DFT (r2SCAN) predicts that orthorhombic Al2Pt (space group Pnma) has a color coordinate L* of 74, a CIELAB red-green coordinate a* of 1, a CIELAB b* of -1 and a colour coordinate C* (CIELAB) of 1.

DFT (r2SCAN) gives hexagonal HfSn6Ti6 (space group P6/mmm) a heat of formation of -0.39 eV/atom.

r2SCAN+rVV10 gives monoclinic Cl9Eu4 (space group C2/c) a magnetization of 0.94 T and a spin polarization at the Fermi level of 100 %.

DFT (r2SCAN) predicts that trigonal ZnCm6Si2S14 (space group P3) has an atomic volume of 21.7 Å3/atom.

r2SCAN+U shifted to the HSE06 gap gives monoclinic BFeH5NO9P2 (space group P21/c) a threshold energy for direct absorption of 1 per micrometer of 4.23 eV, a calculated absorption edge offset above Eg of 0.06 eV, a threshold energy for direct absorption of 10 per micrometer of 4.47 eV, an absorption coefficient at 589 nm from direct transitions of 0.00 per μm and an ideal solar cell efficiency for a 0.5 μm thick absorber with direct absorption only of 0.0 %.

DFT (r2SCAN) gives orthorhombic CaPbSr (space group Pnma) a Ca–Pb nearest-neighbor distance of 3.22 Å and a Sr–Pb nearest-neighbor distance of 3.49 Å.

r2SCAN+rVV10 gives monoclinic AcNa3Pm2S6 (space group C2/m) an energy spacing of the two uppermost valence bands of 0.00 eV.

r2SCAN+rVV10 gives triclinic C16H15BrCl3NO2 (space group P-1) an electron m* at 4° relative to the a axis of 5.3 m0 and an electron effective mass at 9° from the b axis of 28 m0.

DFT (r2SCAN) gives rhombohedral BiLa3Pt8 (space group R3m) an imaginary part of the dielectric constant due to interband transitions at 0.5 eV of 79, an imaginary part of the dielectric constant due to interband transitions at 0.75 eV of 58, an imaginary part of the dielectric constant due to interband transitions at 1 eV of 29, an imaginary part of the dielectric constant due to interband transitions at 1.25 eV of 23, an imaginary part of the dielectric constant due to interband transitions at 1.5 eV of 24 and an imaginary part of the dielectric constant due to interband transitions at 2 eV of 24.

DFT (r2SCAN) gives La3FeSiS7 (space group P63) a Si-site Vzz of -0.81 ×10²¹ V/m² and a η of the EFG at Si of 0.00.

r2SCAN+rVV10 gives monoclinic Bi2S6ScTl3 (space group C2/m) a Sc–S nearest-neighbor distance of 2.62 Å, a Bi–S nearest-neighbor distance of 2.81 Å and a Tl–S nearest-neighbor distance of 3.14 Å.

DFT (r2SCAN) predicts that the Mössbauer signal from 119Sn nuclei in tetragonal CuGaS4Sn (space group I-4) has a Sn isomer shift relative to CaSnO3 or SnO2 of 1.49 mm/s, a quadrupole splitting (QS) at the Sn site of 0.03 mm/s, a Sn-site Vzz of -0.31 ×10²¹ V/m² and a η of the EFG at Sn of 0.00.